First-principles data

According to HSE06-D3(BJ)//r²SCAN+rVV10 with a CCSD(T) cluster correction, the etch step (*O)SiF3 + Cl2(g) → *OCl + SiClF3(g) (Cl2 breaking the last Si-O back bond; once the site has reacted with 2 HF) on α-cristobalite SiO2(101) with 4.9 NH2 per 100 Å² (supercell cross-section 1.63 nm²) (remark: r2SCAN+rVV10 missed its lab check on barriers; a lower path may exist; the surface is metastable, as it has a lower form) has an intrinsic activation barrier (referenced to the adsorbed reactants) of 3.73 eV, a ΔE‡ measured from the separated reactants of 3.29 eV and a backward activation energy E_a,b (adsorbed products as reference) of 1.97 eV.
At the r²SCAN+rVV10 level, the reaction SnCl4(g) → SnCl3* + Cl* (dissociative adsorption) at the two atoms of one dimer (bare Ge and bare Ge) on Cl-terminated Ge(001)-(2×1) except at the reaction site (periodic surface cell, 2.56 nm²) (remark: this method missed its lab check on barriers) shows a transition-state energy relative to the adsorbed state of 0.14 eV, an apparent barrier referenced to separated reactants of -0.58 eV, a reverse barrier height with respect to an intermediate of 1.39 eV and an overall activation energy, largest rise from any state to a later one of 0.14 eV.